[r²SCAN] CaC2 [I4/mmm]: formation energy = -0.14 eV/atom; vs observed: formation enthalpy = -59.8 kJ/mol (C11, 298 K)
[HSE] CuPd2O3 (copper palladium oxide) [Cccm]: computed band gap = 2.29 eV
[r2SCAN+U] CrVO4 [C2/m]: magnetic moment per atom = 0.50 Bohr magnetons per atom
[r2SCAN+rVV10] ZnGa2ON2 [P3m1]: V/N = 11.4 A^3/atom
[HSE] Ba16Ga8TaNb7O48 [P3m1]: computed band gap = 4.69 eV
[HSE] stannite copper zinc germanium sulfide [I-42m]: computed band gap = 1.64 eV; vs observed: band gap = 2.25 eV (stannite, 300 K, direct)
[perturbation theory (r2SCAN)] Ag2GeTe2Se [Cmc2_1], temperature: 600, bands: hse06, carriers: holes, doping: 19: ion-clamped dielectric constant passed to AMSET = 13.1
[r²SCAN] In4Na16GeTe12 [I23]: shear modulus = 8 GPa, Young's modulus E = 22 GPa